1. K2SnH6 (Fm-3m): Meep, on r2SCAN with the gap of HSE06 wire-grid extinction ratio at 193 nm 36.8 dB, wire-grid transmittance at 193 nm 22 %
2. MgAl2S4 (magnesium thioaluminate) (Cmcm): DFT-r2SCAN energy of formation -1.4 eV per atom
3. beta-chromium orthophosphate (Cmcm): r2SCAN+U density 3.94 g/cm³, energy above competing phases -36 meV/atom
4. Mg2TeS (R3m): DFT-HSE06 calculated band gap 2.4 eV
5. HgAgAsF6 (P3), spin polarisation off: r2SCAN+rVV10 volume 15 Å³ per atom
6. TaHfB2N (R3m): DFT-r2SCAN bulk modulus 297 GPa
7. MgC2 (P42/mnm): DFT-HSE06 calculated band gap 3.8 eV
8. InI3 (Fddd): DFT-r2SCAN volume 42 Å³ per atom